lead aluminate (Ama2, #40); r2SCAN; density 5.42 g/cm³; energy above competing phases 6 meV/atom; cohesive energy 5.77 eV/atom; vs experiment: PbAl2O4 (P21): density = 5640 kg/m³, or 5.64 g/cm³
Sc3MgCo2 (P4/mmm, #123); r2SCAN; density 4.17 g/cm³; energy above competing phases -5 meV/atom; cohesive energy 4.13 eV/atom; states at Fermi level 0.34 per eV per atom
Mg5In3 (Fmmm, #69); r2SCAN; density 4.31 g/cm³; energy above competing phases 11 meV/atom; cohesive energy 2.09 eV/atom; states at Fermi level 0.33 per eV per atom
FeGe3 (Cmce); r2SCAN; density 7.01 g/cm³; energy above competing phases 208 meV/atom; cohesive energy 3.89 eV/atom; states at Fermi level 0.38 per eV per atom
MAX-phase Ti2GaC; r2SCAN; density 5.41 g/cm³; energy above competing phases -18 meV/atom; cohesive energy 5.80 eV/atom; states at Fermi level 0.31 per eV per atom
tetragonal barium peroxide; r2SCAN; density 5.64 g/cm³; energy above competing phases -191 meV/atom; cohesive energy 4.64 eV/atom; vs experiment: density = 5.43 g/cm³ (tetragonal)
Ba2Pd3Si5 (Ibam, #72); r2SCAN; density 6.14 g/cm³; energy above competing phases 62 meV/atom; cohesive energy 4.55 eV/atom; states at Fermi level 0.40 per eV per atom
ordered CuGa0.5Al0.5S2 (I-4, #82); r2SCAN; density 3.96 g/cm³; energy above competing phases 1 meV/atom; cohesive energy 4.09 eV/atom
BaCaFe4O7 (Cc, #9); r2SCAN+U; density 4.67 g/cm³; energy above competing phases 23 meV/atom
sodium orthotitanate (P-1, #2); r2SCAN; density 2.72 g/cm³; energy above competing phases -63 meV/atom; cohesive energy 4.58 eV/atom
NbVSnC (P-3m1, #164); r2SCAN; density 7.73 g/cm³; energy above competing phases 34 meV/atom; cohesive energy 5.92 eV/atom; states at Fermi level 0.52 per eV per atom
HgBeTe2 (I-42d); r2SCAN; density 6.85 g/cm³; energy above competing phases 19 meV/atom; cohesive energy 2.51 eV/atom
lithium cadmium borate (P-1, #2); r2SCAN; density 4.50 g/cm³; energy above competing phases -18 meV/atom; cohesive energy 5.04 eV/atom; vs experiment: density = 4.5 g/cm³ (α, triclinic)
LiCaI3 (R-3, #148); r2SCAN+rVV10; density 4.04 g/cm³; energy above competing phases 23 meV/atom; cohesive energy 3.26 eV/atom
Sc5S2 (C2/c, #15); r2SCAN; density 3.38 g/cm³; energy above competing phases 95 meV/atom; cohesive energy 4.84 eV/atom; states at Fermi level 0.83 per eV per atom
FeNi4 (I4/m, #87); r2SCAN; density 8.95 g/cm³; energy above competing phases 44 meV/atom; cohesive energy 4.72 eV/atom; states at Fermi level 1.01 per eV per atom; vs experiment: Fe0.2Ni0.8 (alloy, fcc, Fm-3m): density = 8.65 g/cm³ (298 K)